- a-InGaZnO4, O atom (bonded to 2 In, 1 Ga and 1 Zn; to 1 In, 1 Ga and 1 Zn without the defect; 2.54 Å from the defect) at interstitial H (charge -1; as H on metal; nearest metals Zn at 1.6 Å, Zn at 1.7 Å, In at 3.2 Å, In at 3.2 Å and Ga at 3.3 Å): DFT-r2SCAN (remark: not checked against measurements; a learned potential made the glass; usually not the lowest form at this charge; without the cell's charged background, about 0.2 eV higher per unit of positive charge; with the core hole its sign may differ) O 1s binding energy shift in the initial-state approximation, relative to the O mean in the pristine film 0.19 eV, O 1s BE shift (initial state only, same atom, defective minus pristine) 0.14 eV